α-quartz SiO₂ [P3₂21], Mg atom occupying a Si lattice site next to H at an interstitial site, overall spin moment 0 μB when the defect charge is +1, 1 μB when it is 0, metastable arrangement when it is +1 / DD-r2SCAN (remark: it has rearranged away from the named sites; a lower electronic state was found; one vibration describes it poorly; such values missed their lab check) / Huang–Rhys factor in charge state +1, starting from the geometry of charge state 0 78 / accepting-mode phonon energy ħΩ for charge state +1, along the +1/0 configuration coordinate 47 meV / Huang–Rhys factor in charge state 0, starting from the geometry of charge state +1 220 / accepting-mode phonon energy ħΩ for charge state 0, along the +1/0 configuration coordinate 25 meV / luminescence band width at 0 K for capture of an electron by the defect with charge +1 0.97 eV